Crystal  Symmetry  System  Functional  Remark  Result
α-cristobalite SiO2(101) with 4.9 single silanols per nm²  -  C atom (in C2H7GaN; bonded to 2 H, C and Ga) of the adsorbed product of the step O-GaEt2* + NH3 → O-GaEt(NH2)* + C2H6 (earlier: GaEt3 binds at O-H and loses Et as C2H6), coverage 0.61 per nm²  r²SCAN ΔSCF on r²SCAN+rVV10 geometries  not checked against measurements; the product may have lower forms  carbon 1s core-level binding energy shift relative to C with 2 H, C and Ga neighbours in gaseous triethylgallium 0.46 eV; initial-state contribution to the C 1s core-level shift relative to C bonded to 2 H, C and Ga in gas-phase GaEt3 0.96 eV; final-state (screening) part of the C 1s shift (relative to C bonded to 2 H, C and Ga in gaseous GaEt3) -0.50 eV
SiO2/4H-SiC(1-100) interface  -  C atom (bonded to 1 C at 1.50 Å and 3 Si at 1.92 to 1.98 Å; bonded to the added C; 1.4 Å into the 4H-SiC from the interface) at C on Si's site (charge +1; spin moment 1 μB; 2.3 Å into the 4H-SiC from the interface) in a stack  PBEsol ΔSCF on HSE06 geometries  atoms' shifts narrowly missed their lab check; one small model of the interface; the mean of any spin-split line  shift in the carbon 1s core-electron binding energy from its mean inside the pristine 4H-SiC 1.37 eV
Ir(111)-(2×2) with 0.25 ML of O in fcc sites  -  C atom (bonded to 3 H and Si; one of 3 alike) of intact adsorbed SiMe3(OH), adsorbate coverage of 0.98 per nm²  r²SCAN ΔSCF on r²SCAN+rVV10 geometries  not checked against measurements  core-level C 1s binding-energy shift (relative to C bonded to 3 H and Si in gaseous SiMe3(OH), after adding the adsorbate-free surface's work function) -0.47 eV; initial-state part of the C 1s shift (relative to C bonded to 3 H and Si in gaseous SiMe3(OH), after adding the adsorbate-free surface's work function) 1.16 eV; final-state (screening) part of the C 1s shift (relative to C bonded to 3 H and Si in gaseous SiMe3(OH), after adding the adsorbate-free surface's work function) -1.63 eV
bare monoclinic ZrO2(-111)  -  C atom (in C9H24HfN3; bonded to 3 H and N; one of 3 alike) of the adsorbed product of the step Hf(NEtMe)4 → Hf(NEtMe)3* + NEtMe*, coverage 0.75 per nm²  PBEsol ΔSCF on r²SCAN+rVV10 geometries  not checked against measurements; the product may have lower forms  core-level C 1s binding-energy shift relative to C bonded to 3 H and N in gaseous Hf(NEtMe)4, a mean over 4 such atoms -0.22 eV
hydroxylated anatase TiO2(001), with 4.7 terminal OH per nm²  -  C atom (in C6H15O3Ti; bonded to 3 H and C; one of 3 alike) of the adsorbed product of the step O-H* + Ti(OEt)4 → O-Ti(OEt)3* + EtOH, coverage 0.78 per nm²  r²SCAN ΔSCF on r²SCAN+rVV10 geometries  not checked against measurements; the real surface's full reconstruction is left out; the product may have lower forms  core-level C 1s binding-energy shift (relative to C bonded to 3 H and C in gaseous Ti(OEt)4) -0.14 eV; initial-state part of the C 1s shift (relative to C bonded to 3 H and C in gaseous Ti(OEt)4) 0.73 eV; final-state (screening) part of the C 1s shift (relative to C bonded to 3 H and C in gaseous Ti(OEt)4) -0.87 eV
OH-terminated m-HfO2(001) (7.6 bridging OH nm⁻²)  -  C atom (in C11H24HfN3; bonded to H, 2 C and Hf; one of 5 alike) of reacted HfCp(NMe2)3 (turned into C11H24HfN3 (with H from the slab, on Hf and O)), adsorbate coverage of 0.95 per nm²  r²SCAN ΔSCF on r²SCAN+rVV10 geometries  not checked against measurements; other products may be lower  C 1s ΔBE relative to C bound to H, 2 C and Hf in gaseous CpHf[N(CH3)2]3 0.10 eV; initial-state part of the C 1s shift (relative to C bonded to H, 2 C and Hf in gaseous HfCp(NMe2)3) 0.99 eV; screening contribution to the C 1s CLS vs. C bonded to H, 2 C and Hf in gas-phase CpHf(NMe2)3 -0.89 eV
NH2/NH-terminated a-Si3N4 (4.3 NH2 nm⁻², 4.3 NH nm⁻²)  -  C atom (in a molecule with no bond to the surface; bonded to 3 F and C; one of 2 alike) of intact adsorbed hexafluoroacetylacetone (enol), adsorbate coverage of 0.86 per nm²  HSE06 ΔSCF on r²SCAN+rVV10 geometries  not checked against measurements; one small patch, and a learned potential made the glass; the surface is metastable, as it has a lower form; at best metastable, as a reacted form is lower; less sure, as electrons probably drifted into a level that the hole pulls down  carbon 1s core-level shift relative to C bonded to 3 F and C in hexafluoroacetylacetone vapour, averaged over 2 such atoms -1.84 eV
α-Al2O3  R-3c  C on Al's site next to Ca on Al's site, charge 0, atom: C with 3 O at 1.25 to 1.33 Å and 1 Ca at 2.99 Å, part of the defect  HSE06 ΔSCF on r²SCAN geometries  such values missed their lab check  C 1s BE shift referenced to the carbon-on-aluminum defect with charge +1 -0.51 eV
pristine p(2×2)-reconstructed Ge(100) with buckled dimers  -  C atom (bonded to H, 2 C and Ru; C-C 1.42 to 1.44 Å, C-Ru 2.20 Å; one of 4 alike) of intact adsorbed Ru(EtCp)2, adsorbate coverage of 0.78 per nm²  HSE06 ΔSCF on r²SCAN+rVV10 geometries  not checked against measurements; partly dissociated, with a bond stretched by over 18%  core-level C 1s binding-energy shift (relative to C bonded to H, 2 C and Ru in gaseous Ru(EtCp)2, a mean over 4 such atoms) 0.08 eV